As measured, bulk Ta2Ge (phase not stated) has a band gap of 0 eV (a metal, no gap). The (101) surface of Ta2Ge [I4/mcm] (10.0 Å film) was studied in HSE06, where its calculated energy band gap equals 0.00 eV.